DFT results

formula	symmetry	functional	enthalpy of formation [eV per atom]
orthorhombic zirconium iron silicide (Zr<sub>3</sub>Fe<sub>2</sub>Si<sub>3</sub>)	Cmcm, #63	DFT (r2SCAN)	-0.75
orthorhombic manganese gold indium telluride (MnAuInTe<sub>3</sub>)	Cmcm, #63	r²SCAN+rVV10	-0.31
monoclinic tantalum vanadium carbide (Ta<sub>2</sub>V<sub>3</sub>C<sub>4</sub>)	C2/m, #12	DFT (r2SCAN)	-0.59
YbCd(OH)2Br2	P3m1	r²SCAN+rVV10	-1.66
NiV3(PO4)6	P1	r²SCAN+U	-2.24
hexagonal magnesium rhodium germanide (MgRh<sub>6</sub>Ge<sub>4</sub>)	P-6m2, #187	DFT (r2SCAN)	-0.57
CaIrB	P-6m2	DFT (r2SCAN)	-0.61
tetragonal yttrium zirconium sulfide (YZrS)	P4/nmm, #129	DFT (r2SCAN)	-1.46
ZnGe2Cl6	C2/c	r²SCAN+rVV10	-1.08
Ni2ZnIn	Fm-3m	DFT (r2SCAN)	-0.16
orthorhombic BiCu<sub>2</sub>O<sub>6</sub>As	Pnma, #62	r²SCAN+U	-1.24
cubic LiZrPtAl intermetallic	F-43m, #216	DFT (r2SCAN)	-0.96
orthorhombic lithium mercury gallium chloride (LiHg<sub>2</sub>GaCl<sub>4</sub>)	Fddd, #70	r²SCAN+rVV10	-1.12
rhombohedral thorium americium oxide (Th<sub>3</sub>AmO<sub>8</sub>)	R-3m, #166	DFT (r2SCAN)	-3.90
YIrGa	Pnma	DFT (r2SCAN)	-0.93
TiMnRuSb	F-43m	DFT (r2SCAN)	-0.33
tetragonal CaLaMg<sub>2</sub> intermetallic	P4/mmm, #123	DFT (r2SCAN)	-0.09
monoclinic C<sub>8</sub>H<sub>4</sub>F<sub>4</sub>N<sub>2</sub>O<sub>4</sub>	C2/c, #15	r²SCAN+rVV10	-0.47
Zr5Re24	I-43m	DFT (r2SCAN)	-0.26
monoclinic lanthanum scandium sulfide (La<sub>3</sub>ScS<sub>6</sub>)	P2<sub>1</sub>/m, #11	r²SCAN+rVV10	-2.42
Hf2As2TeS	Imm2	DFT (r2SCAN)	-1.03
monoclinic thallium cerium cobalt sulfide (TlCeCoS<sub>3</sub>)	P2<sub>1</sub>/m, #11	r²SCAN+rVV10	-1.21
orthorhombic calcium iridium boride (Ca<sub>2</sub>Ir<sub>5</sub>B<sub>4</sub>)	Fmmm, #69	DFT (r2SCAN)	-0.71
Sc2CoCuGa4	Amm2	DFT (r2SCAN)	-0.53